BeGeN₂, slab cut parallel to the (110) plane, roughly 7 angstroms thick, using the ordered phase's crystallographic axes, outermost beryllium atoms replaced by magnesium | PBEsol | calculated minimum direct energy gap 1.330 eV